Formula  Symmetry  System  Method  Remark  sum of Ga atomic spin populations [electrons]  sum of In atomic spin populations [electrons]  sum of O atomic spin populations [electrons]  sum of Zn atomic spin populations [electrons]
ZnGaInO4  P2/m  V_In, Ga/Zn order: rows, net charge: 0, spin: 1/2, site: In (6 O, d_avg = 2.19 Å), approx. point group: C1  PBEsol on HSE06 geometries  the state is in doubt  0.00  0.00  0.99  0.01